First-principles data

a (100)-oriented AgPS surface (space group Pnma, #62) (5.9-Å-thick slab) was studied in r²SCAN+rVV10 (remark: doubtful: it includes the strain energy of another functional's geometry), where its specific surface energy equals 0.39 J/m^2.
a (110)-oriented V$_2$FeGa surface (space group Ama2, #40) (7.5-Å-thick slab) was studied in DFT-PBEsol, where its specific surface energy equals 2.68 J/m^2.
Within DFT-r2SCAN, a (11$\bar{2}$0)-oriented Nb$_2$WTiC$_4$ surface (space group R3m, #160) (6.2-Å-thick slab) is found to have a specific surface energy of 3.12 J/m^2.
a (110)-oriented AgTeSe$_4$ surface (space group P2/c, #13) (7.9-Å-thick slab) was studied in DFT-PBEsol, where its specific surface energy equals 0.11 J/m^2.
a (110)-oriented InGaAlP$_3$ surface (space group Cmc2$_1$, #36) (3.9-Å-thick slab) was studied in DFT-r2SCAN, where its specific surface energy equals 0.65 J/m^2.
Within DFT (LDA), the (11-20) surface of TiV3C2P2 (space group P3m1) (7.6 Å film) (remark: doubtful: it includes the strain energy of another functional's geometry) is found to have a specific surface energy of 3.05 J/m^2.
The (010) surface of FePdSb4 (space group P21/c) (12.7 Å film) was studied in PET-OMat-S (machine-learned potential), where its specific surface energy equals 0.41 J/m^2.
a (10$\bar{1}$0)-oriented hexagonal trisodium phosphide surface (space group P6$_3$/mmc, #194) (4.3-Å-thick slab) was studied in DFT-r2SCAN, where its specific surface energy equals 0.53 J/m^2.
The (010) surface of ScNiGe (space group Pnma) (6.1 Å film) was studied in DFT-r2SCAN, where its specific surface energy equals 1.87 J/m^2.
Within DFT-HSE06, the (100) surface of Zr6AuAg (space group I4/mmm) (6.7 Å film) (remark: doubtful: it includes the strain energy of another functional's geometry) is found to have a specific surface energy of 1.70 J/m^2.
Within DFT-r2SCAN, the (110) surface of Ni3InAl2 (space group P4/mmm) (4.1 Å film) is found to have a specific surface energy of 1.55 J/m^2.
Within SevenNet-0+D3(BJ) (machine-learned potential), the (100) surface of Sr2OTe (space group Cmcm) (10.6 Å film) is found to have a specific surface energy of 0.71 J/m^2.
Within r²SCAN+rVV10, a (110)-oriented TiNiCuAl surface (space group F$\bar{4}$3m, #216) (10.4-Å-thick slab) (remark: doubtful: it includes the strain energy of another functional's geometry) is found to have a specific surface energy of 2.27 J/m^2.
Within DFT-PBEsol, a (10$\bar{1}$1)-oriented V$_2$Pd$_2$C surface (space group R$\bar{3}$m, #166) (7.3-Å-thick slab) is found to have a specific surface energy of 2.19 J/m^2.
a (010)-oriented ScHfGe$_4$ surface (space group Amm2, #38) (11.4-Å-thick slab) was studied in DFT-HSE06 (remark: doubtful: it includes the strain energy of another functional's geometry), where its specific surface energy equals 1.68 J/m^2.
Within DFT-HSE06, a (11$\bar{2}$0)-oriented Ti$_2$RhC surface (space group R$\bar{3}$m, #166) (7.4-Å-thick slab) (remark: doubtful: it includes the strain energy of another functional's geometry) is found to have a specific surface energy of 2.48 J/m^2.
The (110) surface of TaNbSn (space group I4mm) (12.4 Å film) was studied in DFT-HSE06 (remark: doubtful: it includes the strain energy of another functional's geometry), where its specific surface energy equals 1.79 J/m^2.
Within r²SCAN+rVV10, a (110)-oriented V$_3$CoNi$_2$ surface (space group P4/mmm, #123) (3.5-Å-thick slab) is found to have a specific surface energy of 3.12 J/m^2.
a (110)-oriented ordered Zr$_{0.8}$Ti$_{0.2}$N surface (space group I4/m, #87) (20.1-Å-thick slab) was studied in DFT-PBEsol, where its specific surface energy equals 2.39 J/m^2.
a (110)-oriented ScTi$_4$In$_5$ surface (space group P4/mmm, #123) (8.5-Å-thick slab) was studied in MACE-MPA-0 (machine-learned potential), where its specific surface energy equals 1.09 J/m^2.
Within HISS+SOC, a (10$\bar{1}$0)-oriented Ga$_2$AlSb$_3$ surface (space group P6$_3$mc, #186) (7.5-Å-thick slab) (remark: doubtful: it includes the strain energy of another functional's geometry) is found to have a specific surface energy of 0.54 J/m^2.
The (11-20) surface of BaCeN2 (space group P63/mmc) (3.6 Å film) was studied in DFT-PBEsol, where its specific surface energy equals 0.56 J/m^2.
a (11$\bar{2}$0)-oriented PdNiCuIn$_2$ surface (space group P3m1, #156) (4.3-Å-thick slab) was studied in DFT-PBEsol, where its specific surface energy equals 1.13 J/m^2.
Within PET-OMat-S (machine-learned potential), the (11-20) surface of CaCu2Si (space group R-3m) (4.1 Å film) is found to have a specific surface energy of 1.07 J/m^2.